Calculations on Co substituting for Fe in RuFeSi (Cmcm) (8.33% Co) with PBEsol yield an a of 3.794 Å, a lattice parameter b of 8.150 Å, a c of 4.647 Å, a ⟨d_NN⟩ (dopant site, 12-fold coordination) of 2.554 Å and a ΔV/V (per-atom volumes) of -0.203 %.
With r2SCAN, we obtain for Cd substituting for In in YTl2InBr6 (R3) (1 in 4) an a of 8.130 Å, a c of 19.84 Å, a ⟨d_NN⟩ (dopant site, 6-fold coordination) of 3.140 Å and a ΔV/V (per-atom volumes) of -1.840 %.
Calculations on ilmenite-type CuVO3 (R-3) with r2SCAN yield an a of 4.935 Å, a c of 14.06 Å, a crystal density of 5.457 g/cm³, an average nearest-neighbor distance ⟨d_NN⟩ of 1.830 Å and a V–neighbour distance averaged over the 3 closest atoms of 1.781 Å.
Calculations on a Fe dopant on a Sn site (Fe_Sn) in Mn2CoSn (No. 216) (x_Fe = 12.5%) with PBEsol (remark: doubtful) yield an a of 5.880 Å, a ⟨d_NN⟩ (dopant site, 8-fold coordination) of 2.384 Å and a ΔV/V (per-atom volumes) of -1.883 %.